DFT results

Compound & Symmetry & Theory & Mass density [g/cm3] & Formation energy with respect to competing phases [meV atom⁻¹] \\
\hline
MnCsF4 & No. 1 & r2SCAN+U & 3.63 & 26 \\
MnHAsO3 & No. 2 & r2SCAN+U & 3.33 & 74 \\